formula, space group, functional, remark, ω_max(Γ) [1/cm]
orthorhombic Sr₂CaO₃, #70, DFT-r2SCAN, without LO-TO splitting, 486